DFT results

AlS (aluminum monosulfide) (P6₃/mmc)
functional: PET-OMat-S+D3(BJ) (machine-learned potential)
remark: without LO-TO splitting
highest Γ-point phonon frequency: 498 1/cm

Ru₃TiC (Pm3̄m)
functional: DFT-r2SCAN
remark: without LO-TO splitting
highest Γ-point phonon frequency: 563 1/cm

Al₂InP₂Sb (I4̄m2)
functional: DFT (LDA)
remark: without LO-TO splitting
highest Γ-point phonon frequency: 404 1/cm

Lu₈Si₅C (I4̄), constrained to the Sc₈Si₅C lattice
functional: DFT-r2SCAN
remark: without LO-TO splitting
highest Γ-point phonon frequency: 444 1/cm

HgCd₅Se₄Te₂ (P3m1)
functional: GAM
remark: without LO-TO splitting
highest Γ-point phonon frequency: 171 1/cm

CuSbSe (Pmn2₁)
functional: DFT-PBEsol
remark: without LO-TO splitting
highest Γ-point phonon frequency: 197 1/cm

ZrHf₂Mg (P4mm)
functional: PET-MAD-S 1.6 (machine-learned potential)
remark: without LO-TO splitting
highest Γ-point phonon frequency: 218 1/cm

ThNa₂K₂S₄ (C2/m)
functional: DFT-PBEsol
remark: without LO-TO splitting
highest Γ-point phonon frequency: 291 1/cm

PbCdF₆ (R3̄), (0001) biaxial strain, ε = +3%
functional: DFT-HSE06
remark: doubtful: it relaxed to a cell whose proportions differ from the given one's by over 8%; without LO-TO splitting
highest Γ-point phonon frequency: 576 1/cm

thortveitite-type scandium pyrogermanate (C2/m), (100) biaxial strain, ε = -1.5%
functional: DFT-r2SCAN
remark: without LO-TO splitting
highest Γ-point phonon frequency: 1036 1/cm

PbPd₂Mn (Fm3̄m), (001) biaxial strain, ε = -1.2%
functional: DFT-HSE06
remark: without LO-TO splitting
highest Γ-point phonon frequency: 162 1/cm

B₅Bi₂As₂Sb (R3m), (0001) biaxial strain, ε = +2%
functional: DFT-PBEsol
remark: without LO-TO splitting
highest Γ-point phonon frequency: 653 1/cm

Ti2InC (P63/mmc)
functional: DFT-HSE06
remark: without LO-TO splitting
highest Γ-point phonon frequency: 651 1/cm

Co₂KP₂ (I4/mmm)
functional: DFT-PBEsol
remark: without LO-TO splitting
highest Γ-point phonon frequency: 404 1/cm

L12 Pd₃Cr, applied [110]–[001] shear of +6.75%
functional: DFT-PBEsol
remark: not the ground state; without LO-TO splitting
highest Γ-point phonon frequency: 255 1/cm

GaCu₅ (Cmmm), +2% (001) biaxial strain, out-of-plane dimension fixed
functional: PET-OMat-S (machine-learned potential)
remark: without LO-TO splitting
highest Γ-point phonon frequency: 206 1/cm